Computed values

| crystal | theory | remark | result |
|---|---|---|---|
| C15 MgCu2 (110) on CsCl-type PrHg (110) | r2SCAN+rVV10 | - | ideal work of separation 2.35 J m-2; shortest interatomic distance across the interface 2.56 Å; V_CPD 0.731 eV |
| δ-NbN (100) on hexagonal BN (0001), coincidence cell 2 | r2SCAN+rVV10 | this method failed a lab check: work of separation | ideal work of separation 0.530 J m-2 |